First-principles data

CaRh2O6 (space group P-31m) / r2SCAN meta-GGA / elastic stiffness C11 227 GPa / elastic stiffness C12 120 GPa / elastic stiffness C13 72.3 GPa / elastic stiffness C33 105 GPa / elastic stiffness C44 47.5 GPa / elastic stiffness C15 10.3 GPa
CuKPaSe₃ (space group #63) / r2SCAN+rVV10 / mh* (∥ a) 29 m₀
BiTeSe (space group C2/m) / r2SCAN+rVV10 shifted to the HSE06 gap / refractive index for 589 nm light polarised at an angle of 21° to the a-axis 4.70 / b-axis refractive index at 589 nm 4.83 / n (λ = 589 nm, E at 54° to c) 5.06
Cr₄GdO₁₆Rb₅ (space group #10) / r2SCAN shifted to the HSE06 gap / refractive index for 589 nm light polarised at an angle of 49° to the a-axis 1.97 / b-axis refractive index at 589 nm 1.98 / n (λ = 589 nm, E at 29° to c) 2.01
Co₄Si₂Ti (space group #136) / r2SCAN meta-GGA / average QTAIM atomic volume of Ti 10.4 Å3 / average QTAIM atomic volume of Co 11.7 Å3 / average QTAIM atomic volume of Si 13.7 Å3
AlRu₅Ti₄ (space group #123) / r2SCAN meta-GGA / real part of the dielectric function at 633 nm 24 / absorptive part ε2 of the complex permittivity for 633 nm light 31
BaZn(SeO3)2 (space group P21/c) / r2SCAN meta-GGA / ∂Eg/∂p -91.9 meV/GPa / theoretical dE_g/d ln V 2.76 eV / theoretical direct band gap deformation potential ∂Eg,dir/∂ln V 3.19 eV / B 30.0 GPa
La3RuGa3Ge2 (space group P-62m) / r2SCAN meta-GGA / shortest Ru–Ga bond length 2.72 Å / shortest La–Ru bond length 2.92 Å / shortest Ga–Ge bond length 2.93 Å